Simulation summary

[LDA] CdSnSb₂ [P3m1] (remark: doubtful: it includes the strain energy of another functional's geometry): formation enthalpy = 0.07 eV/atom
[AM05] ordered Zn₀.₅Hg₀.₅B₂CSi [Pm]: average DOS within approximately ±0.4 eV of the Fermi level = 0.121 states/eV per atom
[PBEsol] ordered Sn₀.₅Si₀.₅O₂ [C222₁], substitutional Sb impurity at the Sn site, on 1 of 4 sublattice sites: theoretical largest E_g near the Fermi energy = 1.478 eV, theoretical gap between the highest occupied and lowest unoccupied levels = 0.390 eV
[HSE06@PBE] SnSe₂ [I4̄2d], (110)-oriented surface, 13.4 Å thin film: theoretical band gap = 2.06 eV; vs measured: bulk SnSe2 (P-3m1): band gap 1.0 eV
[PBEsol] CaZn₂Sb₂ [P3̄m1], (112̄0)-oriented surface, 9.0 Å thin film: ionization potential = 3.98 eV
[r2SCAN] ordered NbAs₀.₇₅P₀.₂₅ [Cm], (010)-oriented surface, 8.5 Å thin film: theoretical band gap = 0.00 eV
[LDA] WMo₂S₄Se₂ [Cm], two-dimensional crystal, 2-layer (remark: doubtful): electron affinity = 4.26 eV
[LDA] SrLaCuO4 [I4mm], (100) surface, 7.6 Å film: average DOS within approximately ±0.2 eV of the Fermi level = 0.258 states/eV per atom
[r2SCAN] ordered PbS₀.₈Te₀.₂ [C2/m], (010)-oriented surface, 4.3 Å thin film: electron affinity = 3.07 eV
[PBE] Ti₂Ag [I4/mmm], neutral Ti vacancy, 27-atom supercell, Ag-rich conditions: E_form = 2.26 eV
[PBEsol] ScBiAl2O6 [R3]: theoretical band gap = 2.90 eV
[PBE] ScTaO₄ [C2/c], neutral O vacancy (4-fold site), 24-atom supercell: average outward relaxation of the first-neighbor shell around the defect = -0.016 Å, displacement d_max of the most displaced host atom = 0.163 Å
[PBE+U] O3-type NaCrS₂ [R3̄m], substitutional Br impurity at the S site, on 1 of 14 sublattice sites: net magnetic moment of the simulation cell (spin only) = 22 μ_B, largest on-site spin moment = 3.441 μ_B
[r2SCAN+D3(BJ)-ATM] In₆PAs₅ [P3m1], substitutional C impurity at the As site (site 2 of 5), on 1 of 20 sublattice sites: energy of substitution = 3.44 eV
[PBEsol] Sr₂SnRuO₆ [I4/m]: lattice constant a = 5.587 Å, lattice parameter c = 8.118 Å
[PBE] ordered AlP₀.₅Sb₀.₅ [R3m], (112̄0)-oriented surface, 8.2 Å thin film: electron affinity = 4.08 eV
[HSEsol] NaAgH₂F₄ [C2/m], (010)-oriented surface, 3.5 Å thin film: theoretical band gap = 5.04 eV
[PBE] MoSi₂, (100) thin film, with a thickness of about 8 Å: theoretical band gap = 0.00 eV
[PBE] NbSiC2 [R3m], (11-20) surface, 4.8 Å film: mean nearest-neighbor separation = 1.895 Å, vertical distance between the film's topmost and bottommost nuclei = 3.343 Å, minimum atomic pair distance r_min = 1.825 Å
[PET-OMat-S (machine-learned potential)] ordered Hf₀.₅Ti₀.₅VO₄ [Pm]: bulk elastic modulus = 78 GPa
[PBE] Ru₃Pt [P6̄m2], substitutional Ag impurity at the Ru site (site 3 of 4), 16.7% Ag doping, -1% biaxial strain in the (0001) plane: average DOS within approximately ±0.4 eV of the Fermi level = 1.061 states/eV per atom
[PBE+D3(BJ)] BaPbH6 [R-3m], (11-20) surface, 3.6 Å film: theoretical lowest direct band-gap energy E_dir = 1.644 eV
[r2SCAN] Pt2Mo-type VNi₂, (001)-oriented surface, 3.8 Å thin film: average DOS within approximately ±0.2 eV of the Fermi level = 1.852 states/eV per atom
[LDA] ordered Hg₀.₅Zn₀.₅S [Cm], substitutional Se impurity at the S site (site 3 of 6), on 1 of 18 sublattice sites (remark: doubtful: it includes the strain energy of another functional's geometry): energy of substitution = 0.25 eV